First-principles data

| formula | symmetry | method | mean atomic volume [Å^3/atom] |
|---|---|---|---|
| C8Hf5Nb3 | P4mm | SevenNet-l3i5 (machine-learned potential) | 12.1 |